Calculated properties

gaseous ReO3Cl, name: chlorotrioxorhenium | G0W0@ωB97X-D3(BJ)//ωB97X-D3(BJ) (remark: not checked against measurements) | BE of occupied level 1 (levels counted from the highest, degeneracies grouped) 12.4 eV | BE of occupied level 2 (levels counted from the highest, degeneracies grouped) 12.6 eV | BE of occupied level 3 (levels counted from the highest, degeneracies grouped) 13.3 eV | BE of occupied level 4 (levels counted from the highest, degeneracies grouped) 13.3 eV | BE of occupied level 5 (levels counted from the highest, degeneracies grouped) 14.9 eV | BE of occupied level 6 (levels counted from the highest, degeneracies grouped) 15.9 eV
surface-hydroxylated m-HfO$_2$(-111) (2.3 OH_t and 2.3 OH_br per nm²), surface O atom (bonded to Hf, and to Sn of the adsorbate; accepting an H bond from O; level with the adsorbate-free surface's top heavy atom) beside the adsorbed product of the step O-H* + Sn(NMe2)4 → O-Sn(NMe2)3* + HNMe2, adsorbate coverage of 0.76 per nm² | HSE06 ΔSCF on r²SCAN+rVV10 geometries (remark: its lab check passed, but had no case like this; the product may have lower forms) | O 1s BE (vs. E$_{vac}$ of the adsorbate-free surface, one-point calibration to experiment) 534.81 eV | O 1s chemical shift referenced to the substrate's own O 1s line -0.39 eV
amorphous Ga-Zn oxide (Ga:Zn = 5:1), O atom (bonded to 2 Ga and 1 Zn; 3.07 Å from the defect) at interstitial H (charge -1; as a hydroxyl; nearest metals Ga at 2.4 Å, Ga at 2.5 Å, Ga at 2.5 Å, Ga at 2.7 Å and Ga at 2.9 Å) | LAK on r²SCAN geometries (remark: such values missed their lab check; a learned potential made the glass; metals trap two of the electrons; includes a lasting rearrangement of the glass) | ¹⁷O quadrupole coupling constant (C_Q) 4.86 MHz
diffusion of the interstitial H along the coincidence interface of Si-terminated CoSi2(111) with two sheets of graphene, matched at 3:7 surface cells, rotated by 10.9°, graphene strained by 0.1% and 0.1% | rev-vdW-DF2 (remark: the same calculation in r2SCAN missed its lab check; an idealized interface) | E$_{seg}$ relative to the same defect in bulk CoSi$_2$ (negative = bound) -1.28 eV
rutile tin dioxide, cobalt-on-tin substitution (Co$_{Sn}$), total magnetization (μB): 3 for q = 0, 4 for q = -1, metastable minimum for q = 0 | HISS (remark: from an extrapolated curve; such barriers missed their lab check, and real ones can be far lower) | classical barrier for hole capture at charge state -1 (configuration-coordinate diagram) 0.01 eV
aqueous Si-Ge scission with HF$_2$⁻ as the etching species (Si(GeH$_3$)(OH)$_2$-GeH$_3$ cluster for SiGe), explicit solvation by 2 further H2O, 1 mol dm⁻³ etchant, by an associative mechanism | PBE0-D3(BJ)/SMD//B3LYP-D4 (remark: this method missed its lab check; the change with temperature is unreliable; ωB97M-V's barriers for Ge and SiGe are far above those from measured etch rates) | decadic logarithm of the Eyring–Polanyi rate per bond in s⁻¹ at 80 °C with etchant at 1 mol dm⁻³ 3.7
V_O defect in the vicinity of the interface between a-Al$_2$O$_3$ and the (11-20) surface of ZnO, a-Al$_2$O$_3$ side, 5.3 Å from interface 2, site with 3 Al nearest neighbors | HSE06 (remark: one site in one model; a metastable level; this method missed its lab check) | trap energy E$_T$ − E$_V$ for the +1/0 transition, with respect to the ZnO valence band 2.50 eV | (+1/0) charge transition level below the CBM of ZnO 0.03 eV | (+1/0) charge transition level above the a-Al$_2$O$_3$ VBM 2.75 eV | trap depth below the conduction band of amorphous Al$_2$O$_3$, +1/0 transition 2.68 eV
ordered In$_{0.5}$Al$_{0.5}$P (space group P-4m2), chromium-on-aluminum substitution (Cr$_{Al}$) | HSE06 (remark: less sure for a partly filled d or f shell; this method missed its lab check) | (0/+1) defect level above the top of the valence band 0.15 eV | (0/+1) defect level below the bottom of the conduction band 2.11 eV | (−1/0) defect level above the top of the valence band 0.88 eV | (−1/0) defect level below the bottom of the conduction band 1.39 eV
a Ge dangling bond (backed by three O) near the interface of nitrided GeO2 on Ge(001), 5.1 Å into the amorphous GeO2 from interface 1, total charge 0, reaction: Ge• + HF → Ge-F + H | r2SCAN (remark: one path at one site in one model; the released atom ends up bonded, not free; not checked against measurements) | initial-state energy on the reaction path, measured from the bare neutral dangling bond and isolated HF -0.39 eV | TS energy referenced to the separated reactants, neutral dangling bond and gas-phase HF 1.23 eV | final-state energy relative to the isolated neutral dangling bond and gas-phase HF -0.47 eV
encounter complex of RhCl(PF3)2 and (CH3)2NNH2 in the gas-phase protolysis yielding Rh(CH3N(CH3)NH)(PF3)2 and HCl, singlet state | PW6B95-D3(BJ)//ωB97X-D3(BJ) (remark: not checked against measurements) | relative enthalpy at 298 K (vs. separated reactants) -153.9 kJ/mol
adsorbate-free bixbyite-structure In$_2$O$_3$(111), band of the In-O stretch of O bonded to In and Mo (2 modes per cell) at the reacting site after the step MoO2Cl2 → MoO2Cl* + Cl*, cell area 1.8 nm² | r²SCAN+rVV10 (remark: other bonds also changed, which the equation doesn't show; noisy force constants; the product may have lower forms) | longitudinal interatomic force constant (Cartesian IFC) of the bond 1.5 eV/Å²
the second intermediate in the aqueous cleavage of the B-O bond of B(OH)2-OSi(OH)3 (a cluster model of borosilicate glass) by acid hydrolysis with H3O⁺, 2 further explicit waters, etchant at 1 mol/L, associative path; at this point: adduct | ωB97M-V/SMD//B3LYP-D4 | B-O WBO (bond to leaving group) 0.57 | intrinsic atomic orbital (IAO) charge on the B center 0.93 e | intrinsic atomic orbital (IAO) charge of the departing oxygen -0.77 e
baddeleyite (zirconia), complex of a calcium-on-zirconium substitution and a nitrogen-on-oxygen substitution (Ca$_{Zr}$–N$_{O}$), q = +2, S = 1/2, 3-fold coordinated O site with a mean Zr–O distance of 2.09 Å, approximate C1 symmetry | DD-PBE0 on HSE06 geometries | spin population summed over all Ca atoms 0.00 electrons | spin population summed over all N atoms 0.64 electrons | spin population summed over all O atoms 0.34 electrons | spin population summed over all Zr atoms 0.02 electrons
polar orthorhombic (Pca21) ZrO2 with Sr on 6.25% of the cation sites and W on 6.25% of the cation sites, stress-free, one quasi-random Zr28Sr2W2O64 cell, single domain, axis 1 the long one and 3 along the polarization as counted from fluorite | LDA (remark: not checked against measurements) | elastic stiffness C$_{11}$ 357 GPa | elastic stiffness C$_{22}$ 367 GPa | elastic stiffness C$_{33}$ 344 GPa | elastic stiffness C$_{23}$ 130 GPa | elastic stiffness C$_{13}$ 121 GPa | elastic stiffness C$_{12}$ 150 GPa
single-layer SnS-type PbGeSe$_2$ with upper Ge/Se and lower Pb/Se atoms, polar input structure, geometry optimized | HSE06 on r²SCAN+rVV10 geometries (remark: not checked against measurements; another form is lower than the polar one) | computed band gap 1.48 eV
Co(CO)$_2$_ad on the CoAl(110) facet terminated by both Al and Co and already bearing AlCl at a surface density of 5.5 nm⁻², surface cell area 0.91 nm² | RPBE//rev-vdW-DF2 (remark: the same calculation in rev-vdW-DF2 missed its lab check on clean surfaces; the layer rearranges into a higher form than its reference, and a lower one may exist; a ligand is bound by another atom than usual) | adsorption energy difference from the bare surface (positive if weaker) -0.22 eV
the reaction Al(acac)I2* → AlI2* + acac* on Al/Cu-terminated θ-CuAl2(101), acac: acetylacetonate | harmonic transition-state theory on rev-vdW-DF2 (remark: this method missed its lab check on barriers; the path may rise further; a lower minimum than the products' lies just after the saddle; only an estimate, as no saddle converged) | 300 °C reverse rate constant per site at unit coverages, log10(k/s⁻¹) 11.6
beta-silicon nitride, phosphorus interstitial (P$_{i}$), q = +2, spin S = 1/2 | HSE06 (partly with r²SCAN force constants) + T-matrix (remark: not checked against measurements; the defect's scattering is probably a little low; a charged defect's resonance can depend on the cell's size; leaves out scattering by the defect's spin or reorientation; this method makes the pure crystal's conductivity far too high) | lowest frequency of resonant phonon scattering, identified from phase shifts, sharp or broad 4.2 THz
4H-SiC (space group P63mc), O on C's site next to Sc on Si's site, on the hexagonal site of C and the quasi-cubic site of Si, net spin 0 μB at charge +1 and 1 μB at charge 0 | r2SCAN (remark: this method missed its lab check) | (0/+1) defect level above the top of the valence band 2.07 eV | (0/+1) defect level below the bottom of the conduction band 0.53 eV
elementary step H$_2$O* → OH* + H* on the Rh(111) surface precovered by 2.5 Me-amd nm⁻², 1.57 nm² cell, Me-amd: N,N'-dimethylacetamidinate | r²SCAN+rVV10//rev-vdW-DF2 (remark: the same calculation in rev-vdW-DF2 missed its lab check on clean surfaces' barriers; the slab's lower magnetic state isn't used; it binds differently on the clean surface; the clean surface's cell may differ in width) | change in transition-state energy from the clean surface, with both energies relative to the gas -0.16 eV
Si$_4$O$_5$N$_2$-covered Si(001), O atom (bonded to 2 Si at 1.62 to 1.64 Å with an angle of 136°; 2.7 Å from the defect's centre; 0.1 Å into the Si from the interface) at interstitial O (charge 0; 0.5 Å into the Si from the interface) in a stack | HSE06 ΔSCF (remark: atoms' shifts narrowly missed their lab check; one small model of the interface; includes this model's interface dipole) | ΔBE(O 1s) vs. the interior mean of defect-free amorphous Si$_4$O$_5$N$_2$ -0.84 eV
adsorbate-free Al(111) surface, ordered monolayer of the phosphonic acid C11H26NO3P (R-PO(OH)2 → RPO3H* + ½ H2, R = 11-aminoundecyl), 4.84 × 10¹⁴ molecules/cm², 1 per cell | BEEF-vdW on rev-vdW-DF2 geometries (remark: not checked against measurements; a thicker slab binds a little more weakly) | ΔE$_{rxn}$ per molecule (vs uncoated surface + gas, negative if favourable) -2.75 eV
decomposition of CH$_2$OH* to CH$_2$* + OH* on D0₂₃-structured (I4/mmm) ZrAl$_3$(110) with Al termination | r²SCAN+rVV10//rev-vdW-DF2 (remark: the same calculation in rev-vdW-DF2 missed its lab check) | transition-state energy relative to the adsorbed reactant 0.86 eV
a bilayer of ZrSSe (Se-Zr-S from the bottom) on SnS2 with its upper layer shifted 5/6 of the cell's long diagonal from AbC CaB stacking, sites lettered from the bottom, anions in capitals, strained to a common lattice, AbC AbC is at 1/3 | r²SCAN+rVV10 (remark: not checked against measurements) | relative energy with respect to AbC AbC stacking 54.14 meV per unit cell | vertical distance between the nearest atomic planes of adjacent layers 3.471 Å | potential step ΔV (upper minus lower vacuum) -6.9 mV